First-principles data

With DFT-r2SCAN, we obtain for Ir2In2B in Immm (remark: metallic, and in good metals electrons carry most of the heat) a B/G of 2.38, a longitudinal wave velocity of 4.44 km s⁻¹, a transverse wave speed c$_T$ of 2.30 km s⁻¹, an average speed of sound of 2.58 km s⁻¹, a θ$_D$ of 305 K and an amorphous limit of the lattice thermal conductivity of 0.79 W/mK.
With r²SCAN+U, we obtain for NbCoCa$_2$O$_6$ in No. 14 a B/G of 1.80, a longitudinal wave velocity of 8.24 km s⁻¹, a transverse wave speed c$_T$ of 4.66 km s⁻¹, an average speed of sound of 5.18 km s⁻¹, a θ$_D$ of 693 K and an amorphous limit of the lattice thermal conductivity of 2.0 W/mK.
With DFT-r2SCAN, we obtain for AlAg$_3$F$_6$ in No. 12 a B/G of 4.65, a longitudinal wave velocity of 3.91 km s⁻¹, a transverse wave speed c$_T$ of 1.60 km s⁻¹, an average speed of sound of 1.81 km s⁻¹, a θ$_D$ of 230 K and an amorphous limit of the lattice thermal conductivity of 0.72 W/mK.
With r²SCAN+rVV10, we obtain for AlRbCs$_2$Sb$_2$ in No. 72 a B/G of 1.85, a longitudinal wave velocity of 2.44 km s⁻¹, a transverse wave speed c$_T$ of 1.37 km s⁻¹, an average speed of sound of 1.52 km s⁻¹, a θ$_D$ of 131 K and an amorphous limit of the lattice thermal conductivity of 0.24 W/mK.
With DFT-r2SCAN, we obtain for ScAgZn4 in P6/mmm (remark: metallic, and in good metals electrons carry most of the heat) a B/G of 2.16, a longitudinal wave velocity of 4.55 km s⁻¹, a transverse wave speed c$_T$ of 2.43 km s⁻¹, an average speed of sound of 2.72 km s⁻¹, a θ$_D$ of 321 K and an amorphous limit of the lattice thermal conductivity of 0.82 W/mK.
With DFT-r2SCAN, we obtain for AuSc$_2$C in No. 194 (remark: metallic, and in good metals electrons carry most of the heat) a B/G of 2.50, a longitudinal wave velocity of 4.82 km s⁻¹, a transverse wave speed c$_T$ of 2.46 km s⁻¹, an average speed of sound of 2.76 km s⁻¹, a θ$_D$ of 321 K and an amorphous limit of the lattice thermal conductivity of 0.83 W/mK.
Calculations on AuIrNb$_2$ in No. 123 with DFT-r2SCAN (remark: metallic, and in good metals electrons carry most of the heat) yield a B/G of 2.36, a longitudinal wave velocity of 4.92 km s⁻¹, a transverse wave speed c$_T$ of 2.56 km s⁻¹, an average speed of sound of 2.87 km s⁻¹, a θ$_D$ of 335 K and an amorphous limit of the lattice thermal conductivity of 0.86 W/mK.
Calculations on GaCdNd in No. 189 with DFT-r2SCAN (remark: metallic, and in good metals electrons carry most of the heat) yield a B/G of 1.50, a longitudinal wave velocity of 4.11 km s⁻¹, a transverse wave speed c$_T$ of 2.44 km s⁻¹, an average speed of sound of 2.70 km s⁻¹, a θ$_D$ of 280 K and an amorphous limit of the lattice thermal conductivity of 0.61 W/mK.